MS1 predicts that ZrCuGaSe₃ [No. 63] (remark: doubtful) has a hole effective mass (harmonic mean over directions) of 0.304 m_0.

SG4 gives Fr₂KYBr₆ [No. 225] (remark: doubtful) a hole effective mass (harmonic mean over directions) of 1.946 m_0.

DFT-r2SCAN predicts that Al₅As₄Bi [No. 82] has a hole effective mass (harmonic mean over directions) of 0.250 m_0.

BEEF-vdW predicts that AlGaS₂I₂ [No. 7] has a hole effective mass (harmonic mean over directions) of 0.884 m_0 and an alloy formation enthalpy from the Pmn21 parent compounds GaSI and AlSI of 1.048 meV atom⁻¹.

DFT-HSE06 predicts that In₈Ga₄Sb₅P₇ [No. 5] has a hole effective mass (harmonic mean over directions) of 0.121 m_0.

r2SCAN+D3(BJ) gives ZrTeS₄ [No. 10] a hole effective mass (harmonic mean over directions) of 0.215 m_0.

r2SCAN+D3(BJ) gives WSeS [C2/m] a hole effective mass (harmonic mean over directions) of 0.746 m_0 and an alloy formation enthalpy from the P63/mmc parent compounds WSe₂ and WS₂ of 0.680 meV atom⁻¹.

DFT-PBEsol gives Tl₂MnBr₂Cl₄ [No. 139] (remark: doubtful) a hole effective mass (harmonic mean over directions) of 0.961 m_0.

DFT-r2SCAN predicts that Al₅P₃As₂ [No. 5] has a hole effective mass (harmonic mean over directions) of 0.329 m_0.

r2SCAN+D3(BJ)-ATM predicts that Rb₂SnBr₂Cl₄ [No. 139] (remark: doubtful) has a hole effective mass (harmonic mean over directions) of 1.255 m_0.

HSEsol gives Mg3ZnTe4 [Cm] a hole effective mass (harmonic mean over directions) of 0.390 m_0.

DFT-PBEsol gives tetragonal scheelite lutetium niobate a hole effective mass (harmonic mean over directions) of 1.920 m_0.

WC gives Li₂Sr₂AsP [No. 26] a hole effective mass (harmonic mean over directions) of 0.338 m_0 and an alloy formation enthalpy from the Pnma parent compounds LiSrAs and LiSrP of 2.993 meV atom⁻¹.

HISS predicts that Pb₄SnSe₂Te₃ [No. 44] (remark: doubtful) has a hole effective mass (harmonic mean over directions) of 0.107 m_0.

DFT-r2SCAN predicts that B4CO4 [I-4] has a hole effective mass (harmonic mean over directions) of 1.694 m_0.

OFR2 gives HfSiC₂ [No. 26] (remark: doubtful) a hole effective mass (harmonic mean over directions) of 0.448 m_0.

DFT-PBEsol predicts that In₆Al₂PtO₈ [No. 225] (remark: doubtful) has a hole effective mass (harmonic mean over directions) of 1.720 m_0.

DFT-r2SCAN predicts that Sn₄Hg₂Se₂STe₃ [No. 6] has a hole effective mass (harmonic mean over directions) of 0.445 m_0, a median energy of optical transitions of 2.267 eV and an alloy formation enthalpy from the Pm parent compounds Sn₄Hg₂S₃Te₃ and Sn₄Hg₂Se₃Te₃ of -1.587 meV atom⁻¹.

DFT (LDA) predicts that PbCd₃Se₂Te₂ [No. 38] has a hole effective mass (harmonic mean over directions) of 0.653 m_0.

r2SCAN+rVV10 gives a 2D form of CdMn₂Br₆ [No. 162] (1 monolayer) (remark: doubtful) a hole effective mass (harmonic mean over directions) of 1.003 m_0.

MS1 gives Mg₂Cd₂HgSeTe₄ [No. 8] a hole effective mass (harmonic mean over directions) of 0.265 m_0 and an alloy formation enthalpy from the Imm2 parent compounds Cd₄HgSeTe₄ and Mg₄HgSeTe₄ of 1.120 meV atom⁻¹.

DFT (LDA) predicts that Cs₂CdAsH [No. 11] (remark: doubtful) has a hole effective mass (harmonic mean over directions) of 3.002 m_0.

DFT-r2SCAN predicts that GaScInN₃ [No. 9] (remark: doubtful) has a hole effective mass (harmonic mean over directions) of 2.699 m_0.

HSE06+D3(BJ) gives Sb₂Te₂Se₃ [No. 12] (remark: doubtful) a hole effective mass (harmonic mean over directions) of 0.517 m_0.

rev-vdW-DF2 gives AuN₂Se [No. 2] a hole effective mass (harmonic mean over directions) of 0.749 m_0 and a maximum zone-centre phonon frequency ω_max of the modelled cell of 2413 cm^-1.

HSE06+D3 gives a 2D form of NbSe₂Br₂ [No. 12] (1 monolayer) (remark: doubtful) a hole effective mass (harmonic mean over directions) of 3.054 m_0.

rVV10 predicts that Ca₄H₂F₂BrCl₃ [No. 42] (remark: doubtful) has a hole effective mass (harmonic mean over directions) of 1.302 m_0.

DFT (LDA) gives La₂SeF₂Cl₂ [No. 166] a hole effective mass (harmonic mean over directions) of 0.904 m_0.

GLLB-SC gives MgBePbGeP₄ [No. 82] a hole effective mass (harmonic mean over directions) of 0.252 m_0.

DFT-r2SCAN gives MgHgI₂ [No. 166] a hole effective mass (harmonic mean over directions) of 1.402 m_0.

DFT-r2SCAN gives Ca₆SiGeO₂ [No. 225] (remark: doubtful: the gap is so narrow that the bands may be inverted) a hole effective mass (harmonic mean over directions) of 0.062 m_0.

DFT-r2SCAN predicts that Sr2ZnNBi [P21/m] has a hole effective mass (harmonic mean over directions) of 0.115 m_0.